Er5Si3 in P63/mcm; r2SCAN meta-GGA; E_f -0.79 eV atom⁻¹